Simulation summary

Q: What does HSE06-D3(BJ)//r2SCAN+rVV10 with a ωB97M-V cluster correction give for the etch step (*O)2SiF2 + HF(g) + HF(g) → (*O)SiF3 + *OH + HF(g) (HF breaking the Si-O back bond, with a second HF as the proton's relay; once the site has reacted with 1 HF) on amorphous SiO2 with 1.4 free OH per nm² (at the Si that starts bonded to F at 1.58, F at 1.58, O at 1.59 and O at 1.60 Å, whose 1.60 Å bond breaks, 1.45 nm² cell) (remark: r2SCAN+rVV10 missed its lab check on barriers; a lower adsorbed state, with the proton already passed, may exist; one patch of a glass that a learned potential made; one site of one small amorphous model; the surface is metastable, as it has a lower form)?
A: The barrier height ΔE‡ above the adsorbed pre-reaction complex is 0.75 eV.

Task: estimate the optB88-vdW//r2SCAN+rVV10 result for the reaction Mo(NtBu)2(NMe2)* + H2 → MoH(NtBu)(NHtBu)(NMe2)* on amorphous Si3N4 with 4.3 NH2 and 4.3 NH per nm², carrying the product of N-H* + Mo(NtBu)2(NMe2)2 → N-Mo(NtBu)2(NMe2)* + HNMe2 (2.33 nm² cell) (remark: not checked against measurements; its edge-sharing tetrahedra may be unusually reactive; one patch of a glass that a learned potential made; the slab has a lower form).
Answer: barrier height measured from the adsorbed state 1.37 eV, ETS relative to the separated reactants 1.25 eV and ΔE, separated reactants → adsorbed products 0.35 eV

Q: What does HSE06-D3(BJ)//r2SCAN+rVV10 give for the etch step (*Ge)(*Si)SiCl2 + Cl(g) → (*Si)SiCl3 + *Ge• (Cl• breaking the Si-Ge back bond, from the Si side; once the site has reacted with 1 Cl2; Ge in place of one of the site's Si neighbours) on Si(100)-(2×1), with one Cl on each dimer atom (1.18 nm² cell) (remark: this method missed its lab check on barriers; includes the strain of a crowded layer; semilocal DFT tends to lower or remove radicals' barriers)?
A: The barrier height measured from the adsorbed state is 0.13 eV and the transition-state energy relative to the final state, ETS − EFS is 2.38 eV.

Q: What does rev-vdW-DF2//r2SCAN+rVV10 give for the reaction [C4H10O3P]* + Ru(chd)(CO)3 → [C4H10O3P]Ru(chd)(CO)2* + CO (Ru(chd)(CO)3 = tricarbonyl(1,3-cyclohexadiene)ruthenium) at a full inhibitor layer of butylphosphonic acid (bound by BuPO3H2 → PC4H10O3* + ½ H2; 5.6 per nm²) on bare (100) face of TiN (surface cell area 1.78 nm²) (remark: not checked against measurements; from a constrained structure, not a true saddle; its electronic state is in doubt)?
A: The barrier height measured from the adsorbed state is 8.42 eV.

Q: What does HSE06-D3(BJ)//r2SCAN+rVV10 give for the reaction Cl* + H* → HCl(g) (recombinative desorption) at neighbouring atoms of two dimers in one row (Si-Cl and Si-H) on otherwise clean Si(001)-2×1 with one As atom replacing the atom at the nearest equivalent top site not bonded to the site (2.36 nm² supercell) (remark: r2SCAN+rVV10 missed its lab check on barriers; a lower path may exist; no saddle was found)?
A: The barrier height is 2.75 eV.

Q: What does rev-vdW-DF2//r2SCAN+rVV10 give for the reaction GeH4(g) + Cl* → H* + GeH3Cl(g) (exchange with a surface group; the two bonds swap partners) at a surface Ge atom on Cl-terminated Ge(110) (1.36 nm² supercell) (remark: not checked against measurements; includes the strain of a crowded layer)?
A: The ΔE‡ (from the adsorbed state) is 1.75 eV, the ETS relative to separated reactants is 1.47 eV and the backward barrier from the adsorbed products is 0.75 eV.

Q: What does HSE06-D3(BJ)//r2SCAN+rVV10 give for the reaction SiH2Cl2(g) → SiH2Cl* + Cl* (dissociative adsorption) at the two atoms of one dimer (bare Si and bare Si) on H-terminated Si(001)-(2×1) apart from the reaction site, with one subsurface Ga atom directly below the reaction site (2.36 nm² supercell) (remark: r2SCAN+rVV10 missed its lab check on barriers)?
A: The ΔE‡ (from the adsorbed state) is 0.49 eV, the ETS relative to separated reactants is -0.05 eV, the reverse barrier height Eb,rev is 1.70 eV and the ΔE‡_overall, largest rise from any state to a subsequent one is 0.49 eV.

Q: What does rev-vdW-DF2//r2SCAN+rVV10 give for the reaction CoCp2 → C10H9Co* + H* (by C-H scission; CoCp2 = bis(cyclopentadienyl)cobalt) on bare W(110) surface (surface cell area 1.13 nm²) (remark: r2SCAN+rVV10 missed its lab check on barriers; the adsorbed molecule has a nearly broken bond)?
A: The barrier height measured from the adsorbed state is 0.52 eV.

Q: What does HSE06-D3(BJ)//r2SCAN+rVV10 give for the reaction N-H* + HfCl4 → N-HfCl3* + HCl on amorphous Si2N2O surface terminated with 1.7 NH2, 3.4 OH and 3.4 NH groups per nm² (surface cell area 1.18 nm²) (remark: r2SCAN+rVV10 missed its lab check on barriers; a lower path may exist; includes a surface proton's move; its edge-sharing tetrahedra may be unusually reactive; one patch of a glass that a learned potential made; the slab has a lower form)?
A: The barrier height measured from the adsorbed state is 1.68 eV.

Q: What does rev-vdW-DF2//r2SCAN+rVV10 give for the reaction O-H* + MoO2Cl2 → O-MoO2Cl* + HCl on non-crystalline Ta2O5 with 4.7 surface OH groups per square nanometer (surface cell area 1.27 nm²) (remark: r2SCAN+rVV10 missed its lab check on barriers; a higher saddle may lie on the way; a lower path may exist; a proton moves first, over the path's highest saddle; includes a surface proton's move; one patch of a glass that a learned potential made; other bonds change too; the slab has a lower form)?
A: The barrier height measured from the adsorbed state is 0.40 eV.

Q: What does rev-vdW-DF2//r2SCAN+rVV10 give for the reaction MoO2Br2 → MoO2Br2* (between the inhibitors) at a full inhibitor layer of bis(dimethylamino)dimethylsilane (bound by SiMe2(NMe2)2 → SiC6H17N2* + ½ H2; 2.0 per nm²) on bare Mo(110) surface (surface cell area 1.54 nm²) (remark: not checked against measurements; the adsorbed precursor is ionized, so this holds only at about one per cell; the inhibitors move aside, over an unknown barrier; the top may be a constrained point on the way into the layer)?
A: The barrier height measured from the adsorbed state is 0.34 eV.

Task: estimate the RPBE//r2SCAN+rVV10 result for the reaction H2O(g) → OH* + H* (dissociative adsorption; OH goes to the Si atom and H to the Ge atom) at the two atoms of one dimer (bare Si and bare Ge) on clean Si(001)-(2×1) (2.36 nm² supercell) (remark: r2SCAN+rVV10 missed its lab check on barriers).
Answer: ΔE‡ (from the adsorbed state) 0.61 eV, ETS relative to separated reactants 0.17 eV and reverse barrier height Eb,rev 1.76 eV

Q: What does rev-vdW-DF2//r2SCAN+rVV10 give for the reaction [C4H9S]* + Hf(OtBu)4 → OtBu* + [C4H9S]Hf(OtBu)3 (Hf(OtBu)4 = tetrakis(tert-butoxo)hafnium) at a full inhibitor layer of butanethiol (bound by BuSH + OH* → C4H9S* + H2O; 3.3 per nm²) on non-crystalline HfO2 with 6.7 surface OH groups per square nanometer (surface cell area 1.19 nm²) (remark: not checked against measurements; crowded by its periodic images; from a constrained structure, not a true saddle; one patch of a glass that a learned potential made)?
A: The barrier height measured from the adsorbed state is 2.13 eV.

Q: What does RPBE//r2SCAN+rVV10 give for the etch step CH3F(g) → CH3 (on 1 O) + F (on 1 Sn) (CH3F breaking its C-F bond) on bare rutile SnO2(110) (1.29 nm² cell) (remark: not checked against measurements; sensitive to the slab's thickness)?
A: The barrier height ΔE‡ above the adsorbed pre-reaction complex is 1.52 eV, the TS energy relative to isolated reactants is 1.35 eV and the back-reaction barrier is 2.63 eV.

Task: estimate the r2SCAN+rVV10 result for the reaction O-H* + APTES → O-Si(OEt)2(C3H8N)* + EtOH (APTES = (3-aminopropyl)triethoxysilane) on amorphous Al2O3 with 7.2 OH per nm² (1.11 nm² cell) (remark: this method missed its lab check on barriers; crowded by its periodic images; one patch of a glass that a learned potential made; the slab has a lower form).
Answer: barrier height measured from the adsorbed state 1.27 eV and ETS relative to the separated reactants -1.04 eV